We ran DD-RSH-CAM on Pb replacing Al in ordered Ga₀.₂₅Al₀.₇₅P (P4̄3m) (atomically ordered alloy) and found that its r_min(Pb–P), charge state q = +1 is 2.55 Å, its off-center displacement of Pb (charge state +1) is 0.00 Å, its r_min(Pb–P), charge state q = -1 is 2.71 Å and its off-center displacement of Pb (charge state -1) is 0.20 Å.